Simulation summary

An In atom (bonded to 6 O; 3.80 Å from the defect) at an O vacancy (charge 0; the missing O was bonded to 4 In; nearest metals In at 1.7 Å, In at 2.2 Å, In at 2.3 Å, In at 2.6 Å and In at 3.8 Å) in non-crystalline In2O3 was studied in LAK on r2SCAN geometries (remark: such values missed their lab check, which had only other elements; a learned potential made the glass; it may ionize in a larger cell; includes a lasting rearrangement of the glass), where its quadrupole coupling constant C_Q of ¹¹⁵In equals 157 MHz.
Within LAK on r2SCAN geometries, an In atom (bonded to 6 O at 2.15 to 2.35 Å) in amorphous InGaZnO_x (In/Ga/Zn molar ratio 2/1/1) (defect-free, quenched sample 8) (remark: such values missed their lab check, which had only other elements; a learned potential made the glass) is found to have a quadrupole coupling constant C_Q of ¹¹⁵In of -132 MHz.
Within LAK on r2SCAN geometries, an In atom (bonded to 5 O at 2.08 to 2.26 Å) in amorphous indium-gallium oxide (2:1 In:Ga) (defect-free, quenched sample 6) (remark: such values missed their lab check, which had only other elements; a learned potential made the glass; the sign means little, as η is near 1) is found to have a quadrupole coupling constant C_Q of ¹¹⁵In of -175 MHz.
Within LAK on r2SCAN geometries, an In atom (bonded to 5 O; to 6 O without the defect; 2.26 Å from the defect) at an O vacancy (charge +2; the missing O was bonded to 2 In, 1 Ga and 1 Zn; nearest metals In at 2.3 Å, In at 2.3 Å, Ga at 2.3 Å, Zn at 2.4 Å and Ga at 3.6 Å) in amorphous InGaZnO_x (In/Ga/Zn molar ratio 3/2/1) (remark: such values missed their lab check, which had only other elements; a learned potential made the glass; includes a lasting rearrangement of the glass) is found to have a quadrupole coupling constant C_Q of ¹¹⁵In of -288 MHz.
Within r2SCAN with semicore states, an In atom (bonded to 6 O at 2.15 to 2.27 Å) in amorphous indium-zinc oxide (1:2 In:Zn) (defect-free, quenched sample 7) (remark: such values missed their lab check, which had only other elements; a learned potential made the glass) is found to have a quadrupole coupling constant C_Q of ¹¹⁵In of 102 MHz.
Within LAK on r2SCAN geometries, an In atom (bonded to 6 O; 2.20 Å from the defect) at an O vacancy (charge +2; the missing O was bonded to 3 In and 1 Ga; nearest metals In at 2.1 Å, In at 2.2 Å, In at 2.6 Å, Ga at 2.6 Å and In at 3.6 Å) in amorphous In-Ga oxide (In:Ga = 3:1) (remark: such values missed their lab check, which had only other elements; a learned potential made the glass) is found to have a quadrupole coupling constant C_Q of ¹¹⁵In of 150 MHz.
Within HSE06 on r2SCAN geometries, an In atom (bonded to 4 O; 3.82 Å from the defect) at an O vacancy holding one H (charge +1; as H on metal; the missing O was bonded to 3 In and 1 Zn; nearest metals Zn at 1.8 Å, In at 2.2 Å, In at 2.3 Å, In at 2.8 Å and In at 2.9 Å) in amorphous In-Zn oxide (In:Zn = 1:1) (remark: such values missed their lab check, which had only other elements; a learned potential made the glass) is found to have a quadrupole coupling constant C_Q of ¹¹⁵In of 290 MHz.
Within r²SCAN, an In atom (with a share of the trapped electrons; neighbours O at 2.11, 2.12 and 2.20 Å; nearest metal Zn at 3.06 Å; 1.71 Å from the defect) at an O vacancy with one H 2.7 Å away (charge -1; as H on metal; the missing O was bonded to 2 In and 2 Zn; the metals nearest to the vacant site are In at 1.7 Å, Zn at 1.9 Å, In at 2.0 Å, Zn at 2.7 Å and Ga at 3.6 Å) in amorphous In-Ga-Zn oxide (In:Ga:Zn = 5:1:6) (remark: such values missed their lab check, which had only other elements; a learned potential made the glass; it may ionize in a larger cell; metals trap two of the electrons, and in HSE06 such forms are almost never as stable as charge +1) is found to have a quadrupole coupling constant C_Q of ¹¹⁵In of -338 MHz and a η (EFG) of 0.36.
An In atom (bonded to 6 O; 3.23 Å from the defect) at an O vacancy with one H 4.1 Å away (charge -1; as H on metal; the missing O was bonded to 2 Ga and 1 Zn; the metals nearest to the vacant site are In at 2.0 Å, In at 2.1 Å, In at 2.4 Å, Ga at 2.8 Å and Ga at 3.5 Å) in non-crystalline InGaZnO4 was studied in LAK on r2SCAN geometries (remark: such values missed their lab check, which had only other elements; a learned potential made the glass; it may ionize in a larger cell; metals trap two of the electrons, and in HSE06 such forms are almost never as stable as charge +1), where its quadrupole coupling constant C_Q of ¹¹⁵In equals 168 MHz.
An In atom (bonded to 6 O; to 5 O without the defect; 3.99 Å from the defect) at an O vacancy holding one H (charge -1; as H on metal; the missing O was bonded to 3 In and 1 Ga; nearest metals Ga at 1.7 Å, In at 2.0 Å, In at 2.4 Å, In at 2.7 Å and In at 2.9 Å) in amorphous indium-gallium oxide (1:1 In:Ga) was studied in r²SCAN (remark: such values missed their lab check, which had only other elements; a learned potential made the glass; the structure isn't a minimum in HSE06; it may ionize in a larger cell; metals trap two of the electrons, and in HSE06 such forms are almost never as stable as charge +1), where its quadrupole coupling constant C_Q of ¹¹⁵In equals -283 MHz and its η (EFG) equals 0.73.
Within HSE06 on r2SCAN geometries, an In atom (bonded to 5 O and 1 H; to 6 O without the defect; 2.31 Å from the defect) at an O vacancy holding one H (charge +1; as H on metal; the missing O was bonded to 2 In and 2 Ga; nearest metals Ga at 1.9 Å, In at 2.3 Å, Ga at 2.5 Å, In at 2.8 Å and Ga at 3.6 Å) in amorphous InGaZnO_x (In/Ga/Zn molar ratio 2/3/1) (remark: such values missed their lab check, which had only other elements; a learned potential made the glass; the sign means little, as η is near 1) is found to have a quadrupole coupling constant C_Q of ¹¹⁵In of 175 MHz.
An In atom (bonded to 6 O; 3.91 Å from the defect) at an O vacancy with one H 3.4 Å away (charge -1; as H on metal; the missing O was bonded to 3 In and 1 Zn; the metals nearest to the vacant site are In at 1.7 Å, In at 2.0 Å, In at 2.4 Å, In at 2.5 Å and Zn at 3.7 Å) in amorphous indium-zinc oxide (5:1 In:Zn) was studied in r²SCAN (remark: such values missed their lab check, which had only other elements; a learned potential made the glass; the structure isn't a minimum in HSE06; it may ionize in a larger cell; metals trap two of the electrons, and in HSE06 such forms are almost never as stable as charge +1), where its quadrupole coupling constant C_Q of ¹¹⁵In equals 332 MHz and its η (EFG) equals 0.73.